r2SCAN meta-GGA run on AuBa2O2I [#166] finished: compression modulus = 42 GPa